Computed values

We ran DFT (r2SCAN) on ScRuZn in Imma and found that its imaginary part of the interband dielectric function at 0.5 eV is 61, its imaginary part of the interband dielectric function at 0.75 eV is 42, its imaginary part of the interband dielectric function at 1 eV is 34, its imaginary part of the interband dielectric function at 1.25 eV is 33, its imaginary part of the interband dielectric function at 1.5 eV is 32 and its imaginary part of the interband dielectric function at 2 eV is 21.
We ran DFT (r2SCAN) on HfRhAu in I4mm and found that its imaginary part of the interband dielectric function at 0.5 eV is 48, its imaginary part of the interband dielectric function at 0.75 eV is 36, its imaginary part of the interband dielectric function at 1 eV is 26, its imaginary part of the interband dielectric function at 1.25 eV is 16, its imaginary part of the interband dielectric function at 1.5 eV is 6.5 and its imaginary part of the interband dielectric function at 2 eV is 10.
We ran DFT (r2SCAN) on VRuIrAl in F-43m, #216 and found that its imaginary part of the interband dielectric function at 0.5 eV is 16, its imaginary part of the interband dielectric function at 0.75 eV is 16, its imaginary part of the interband dielectric function at 1 eV is 12, its imaginary part of the interband dielectric function at 1.25 eV is 13, its imaginary part of the interband dielectric function at 1.5 eV is 23 and its imaginary part of the interband dielectric function at 2 eV is 33.
When HfTiPd2 in P4/mmm, #123 is calculated with DFT (r2SCAN), the imaginary part of the interband dielectric function at 0.5 eV is 95, the imaginary part of the interband dielectric function at 0.75 eV is 57, the imaginary part of the interband dielectric function at 1 eV is 34, the imaginary part of the interband dielectric function at 1.25 eV is 28, the imaginary part of the interband dielectric function at 1.5 eV is 24 and the imaginary part of the interband dielectric function at 2 eV is 13.
When SrPdAu11 in C2/m, #12 is calculated with DFT (r2SCAN), the imaginary part of the interband dielectric function at 3 eV is 10 and the imaginary part of the interband dielectric function at 5 eV is 5.2.
We ran DFT (r2SCAN) on Ti3Au4Al in I4/mmm and found that its imaginary part of the interband dielectric function at 0.5 eV is 47, its imaginary part of the interband dielectric function at 0.75 eV is 31, its imaginary part of the interband dielectric function at 1 eV is 32, its imaginary part of the interband dielectric function at 1.25 eV is 30, its imaginary part of the interband dielectric function at 1.5 eV is 26 and its imaginary part of the interband dielectric function at 2 eV is 16.
We ran DFT (r2SCAN) on LaRh4Se8 in R-3m, #166 and found that its imaginary part of the interband dielectric function at 0.5 eV is 14, its imaginary part of the interband dielectric function at 0.75 eV is 3.4, its imaginary part of the interband dielectric function at 1 eV is 1.7, its imaginary part of the interband dielectric function at 1.25 eV is 2.9, its imaginary part of the interband dielectric function at 1.5 eV is 8.7 and its imaginary part of the interband dielectric function at 2 eV is 15.
We ran DFT (r2SCAN) on CaRhIrGe2 in I-4m2, #119 and found that its imaginary part of the interband dielectric function at 0.5 eV is 11, its imaginary part of the interband dielectric function at 0.75 eV is 22, its imaginary part of the interband dielectric function at 1 eV is 21, its imaginary part of the interband dielectric function at 1.25 eV is 17, its imaginary part of the interband dielectric function at 1.5 eV is 16 and its imaginary part of the interband dielectric function at 2 eV is 15.
We ran DFT (r2SCAN) on Ba2CuZn3 in Fmmm, #69 and found that its imaginary part of the interband dielectric function at 3 eV is 4.2 and its imaginary part of the interband dielectric function at 5 eV is 3.7.
When BaPdAg2In4 in R-3m, #166 is calculated with DFT (r2SCAN), the imaginary part of the interband dielectric function at 3 eV is 12 and the imaginary part of the interband dielectric function at 5 eV is 4.4.
We ran DFT (r2SCAN) on Sc5Rh6Sn in Cmmm, #65 and found that its imaginary part of the interband dielectric function at 0.5 eV is 74, its imaginary part of the interband dielectric function at 0.75 eV is 49, its imaginary part of the interband dielectric function at 1 eV is 31, its imaginary part of the interband dielectric function at 1.25 eV is 27, its imaginary part of the interband dielectric function at 1.5 eV is 21 and its imaginary part of the interband dielectric function at 2 eV is 13.
When Y2Ir5GeB2 in P4/mbm, #127 is calculated with DFT (r2SCAN), the imaginary part of the interband dielectric function at 0.5 eV is 45, the imaginary part of the interband dielectric function at 0.75 eV is 27, the imaginary part of the interband dielectric function at 1 eV is 25, the imaginary part of the interband dielectric function at 1.25 eV is 22, the imaginary part of the interband dielectric function at 1.5 eV is 20 and the imaginary part of the interband dielectric function at 2 eV is 18.
We ran DFT (r2SCAN) on ScPd7 in Fm-3m, #225 and found that its imaginary part of the interband dielectric function at 3 eV is 10 and its imaginary part of the interband dielectric function at 5 eV is 8.4.
We ran DFT (r2SCAN) on Sr2CuIn7 in P-4m2, #115 and found that its imaginary part of the interband dielectric function at 3 eV is 14 and its imaginary part of the interband dielectric function at 5 eV is 3.7.
When Ca2Ag2Zn3 in C2/m, #12 is calculated with DFT (r2SCAN), the imaginary part of the interband dielectric function at 0.5 eV is 104, the imaginary part of the interband dielectric function at 0.75 eV is 62, the imaginary part of the interband dielectric function at 1 eV is 40, the imaginary part of the interband dielectric function at 1.25 eV is 21, the imaginary part of the interband dielectric function at 1.5 eV is 16 and the imaginary part of the interband dielectric function at 2 eV is 11.
When CaIrZnAl in Amm2, #38 is calculated with DFT (r2SCAN), the imaginary part of the interband dielectric function at 3 eV is 10 and the imaginary part of the interband dielectric function at 5 eV is 4.1.
We ran DFT (r2SCAN) on Y2RhIr4B4 in Fmmm, #69 and found that its imaginary part of the interband dielectric function at 3 eV is 12 and its imaginary part of the interband dielectric function at 5 eV is 9.0.
When Ni4ZnN in C2/c, #15 is calculated with DFT (r2SCAN), the imaginary part of the interband dielectric function at 3 eV is 12 and the imaginary part of the interband dielectric function at 5 eV is 6.8.
We ran r2SCAN+rVV10 on Am2Bi in I4/mmm, #139 and found that its imaginary part of the interband dielectric function at 3 eV is 11 and its imaginary part of the interband dielectric function at 5 eV is 9.1.
We ran DFT (r2SCAN) on Ni9S8 in Fm-3m, #225 and found that its imaginary part of the interband dielectric function at 0.5 eV is 75, its imaginary part of the interband dielectric function at 0.75 eV is 33, its imaginary part of the interband dielectric function at 1 eV is 18, its imaginary part of the interband dielectric function at 1.25 eV is 14, its imaginary part of the interband dielectric function at 1.5 eV is 13 and its imaginary part of the interband dielectric function at 2 eV is 17.
We ran DFT (r2SCAN) on SrRhZn2Ga in P4/mmm and found that its imaginary part of the interband dielectric function at 0.5 eV is 2.7, its imaginary part of the interband dielectric function at 0.75 eV is 2.6, its imaginary part of the interband dielectric function at 1 eV is 5.5, its imaginary part of the interband dielectric function at 1.25 eV is 8.5, its imaginary part of the interband dielectric function at 1.5 eV is 9.7 and its imaginary part of the interband dielectric function at 2 eV is 12.
When Sr2Au6In in P-3m1, #164 is calculated with DFT (r2SCAN), the imaginary part of the interband dielectric function at 0.5 eV is 60, the imaginary part of the interband dielectric function at 0.75 eV is 51, the imaginary part of the interband dielectric function at 1 eV is 38, the imaginary part of the interband dielectric function at 1.25 eV is 30, the imaginary part of the interband dielectric function at 1.5 eV is 22 and the imaginary part of the interband dielectric function at 2 eV is 15.
When TiRu3P2 in Pmc2_1, #26 is calculated with DFT (r2SCAN), the imaginary part of the interband dielectric function at 3 eV is 20 and the imaginary part of the interband dielectric function at 5 eV is 11.
We ran DFT (r2SCAN) on Ag3Au3Zn10 in P-62m and found that its imaginary part of the interband dielectric function at 0.5 eV is 116, its imaginary part of the interband dielectric function at 0.75 eV is 100, its imaginary part of the interband dielectric function at 1 eV is 70, its imaginary part of the interband dielectric function at 1.25 eV is 59, its imaginary part of the interband dielectric function at 1.5 eV is 50 and its imaginary part of the interband dielectric function at 2 eV is 22.
When Mg5Ag6Al in Immm is calculated with DFT (r2SCAN), the imaginary part of the interband dielectric function at 3 eV is 6.4 and the imaginary part of the interband dielectric function at 5 eV is 2.2.
We ran DFT (r2SCAN) on CaMn2C2 in Fddd and found that its imaginary part of the interband dielectric function at 0.5 eV is 21, its imaginary part of the interband dielectric function at 0.75 eV is 23, its imaginary part of the interband dielectric function at 1 eV is 17, its imaginary part of the interband dielectric function at 1.25 eV is 20, its imaginary part of the interband dielectric function at 1.5 eV is 18 and its imaginary part of the interband dielectric function at 2 eV is 14.
When Zr5PdSb3 in P63/mcm is calculated with DFT (r2SCAN), the imaginary part of the interband dielectric function at 0.5 eV is 70, the imaginary part of the interband dielectric function at 0.75 eV is 47, the imaginary part of the interband dielectric function at 1 eV is 33, the imaginary part of the interband dielectric function at 1.25 eV is 27, the imaginary part of the interband dielectric function at 1.5 eV is 19 and the imaginary part of the interband dielectric function at 2 eV is 19.
We ran DFT (r2SCAN) on Pt6InSn in P4/mmm and found that its imaginary part of the interband dielectric function at 3 eV is 16 and its imaginary part of the interband dielectric function at 5 eV is 6.8.
When Ta4ZnB in P4/mcc, #124 is calculated with DFT (r2SCAN), the imaginary part of the interband dielectric function at 0.5 eV is 48, the imaginary part of the interband dielectric function at 0.75 eV is 37, the imaginary part of the interband dielectric function at 1 eV is 35, the imaginary part of the interband dielectric function at 1.25 eV is 35, the imaginary part of the interband dielectric function at 1.5 eV is 30 and the imaginary part of the interband dielectric function at 2 eV is 24.
When PdAu8Al2 in C2/m, #12 is calculated with DFT (r2SCAN), the imaginary part of the interband dielectric function at 3 eV is 8.2 and the imaginary part of the interband dielectric function at 5 eV is 5.4.
When BaAlGe3 in Fmm2 is calculated with DFT (r2SCAN), the imaginary part of the interband dielectric function at 3 eV is 21 and the imaginary part of the interband dielectric function at 5 eV is 6.3.
We ran DFT (r2SCAN) on Zr4VFe5 in P4/mmm and found that its imaginary part of the interband dielectric function at 3 eV is 18 and its imaginary part of the interband dielectric function at 5 eV is 12.